Computed values

MgV₂Si₂₁O₄₈ (No. 5) by r2SCAN+rVV10 => density 2.71 g/cm3, energy above the convex hull of competing phases 36 meV per atom, cohesive energy 6.44 eV atom⁻¹
RbLiBaCaH₆ (No. 146) by r2SCAN => density 2.94 g/cm3, cohesive energy 2.54 eV atom⁻¹
Ag8MgAl7O16 (C2/m) by r2SCAN => density 6.23 g/cm3, energy above the convex hull of competing phases 7 meV per atom, cohesive energy 5.07 eV atom⁻¹, DOS at EF 0.28 per eV per atom
MoB₂S₄ (No. 156) by r2SCAN+rVV10 => density 3.74 g/cm3, energy above the convex hull of competing phases 14 meV per atom, cohesive energy 5.11 eV atom⁻¹
TaSbO₄ (No. 9) by r2SCAN => density 7.41 g/cm3, energy above the convex hull of competing phases 5 meV per atom, cohesive energy 6.03 eV atom⁻¹ [observed: TaSbO4 (stibiotantalite, Pna21): density 7.46 g/cm³]
Sr₃SiO₅ (No. 130) by r2SCAN => density 4.71 g/cm3, energy above the convex hull of competing phases 6 meV per atom, cohesive energy 5.90 eV atom⁻¹
Sr2BeAs2 (P42/mcm) by r2SCAN+rVV10 => density 4.46 g/cm3, cohesive energy 3.84 eV atom⁻¹
Bi₃SbTeSe₃S₄ (No. 8) by vdW-DF-cx => density 6.58 g/cm3
Ba2In2Se5 (Pna21) by r2SCAN+rVV10 => density 5.19 g/cm3, energy above the convex hull of competing phases 40 meV per atom, cohesive energy 4.06 eV atom⁻¹
TiCr₂ (No. 139) by r2SCAN => density 5.91 g/cm3, energy above the convex hull of competing phases 73 meV per atom, cohesive energy 3.80 eV atom⁻¹, DOS at EF 0.69 per eV per atom
Al₁₂O₁₇ (No. 186) by r2SCAN => density 3.19 g/cm3, cohesive energy 6.26 eV atom⁻¹
Mn₂FeRh₄Sn (No. 59) by r2SCAN => density 9.92 g/cm3, energy above the convex hull of competing phases 14 meV per atom, cohesive energy 4.98 eV atom⁻¹, DOS at EF 0.14 per eV per atom